Calculated properties

Formula; Symmetry; Theory; Refractive index at 589 nm in a direction 42° from the b axis; Index of refraction at 34° to the a-axis for a wavelength of 589 nm; n at 589 nm along the indicatrix axis 35° from the crystallographic c axis
C34H42Cl2N2; P-1; r2SCAN+rVV10 shifted to the HSE06 gap; 1.62; 1.74; 1.82